DFT results

When C on Al's site next to Zr on Al's site in alpha-Al2O3 (R-3c) is calculated with r2SCAN meta-GGA, the metastable (2+/+) thermodynamic transition level above the valence band edge is 3.38 eV.
We ran HSE06 hybrid DFT on an aluminum vacancy defect in wurtzite AlN and found that its zero-phonon transition energy for electron capture by the q = -2 defect is 2.80 eV, its relaxation energy E_rel (electron capture, initial charge -2) is 0.75 eV, its ⟨ħω⟩ (e⁻ capture, initial q = -2) is 79 meV, its Huang–Rhys factor (lower bound) for electron capture in the -2 charge state is 9.6, its classical electron capture barrier for charge state -2 is 1.39 eV and its PL band maximum ħω_max for radiative capture of a CBM electron in charge state -2 is 2.04 eV.
We ran r2SCAN with HSE06 band edges on the calcium self-interstitial in Ca4P6O19 (P-1) (in the growth that favours it most) (remark: further charges may be stable) and found that its formation energy (E_F = E_g/2) is 2.56 eV.
We ran r2SCAN meta-GGA on PdAg2S (Cmcm) and found that its formation energy is -0.2 eV per atom.